Calculated properties

pristine palladium (111) substrate, surface Pd atom (bonded to 9 Pd, and to Cl of the adsorbate; 0.1 Å above the adsorbate-free surface's top heavy atom; one of 3 alike) beside intact adsorbed HfCl4, areal coverage of 0.95 per square nanometer by RPBE ΔSCF on r²SCAN+rVV10 geometries (remark: its lab check passed, but had no case like this) → E_B(Pd 3d5/2) (E_F = 0, calibrated to one experimental line) 335.11 eV, Pd 3d5/2 core-level shift with respect to the substrate line 0.03 eV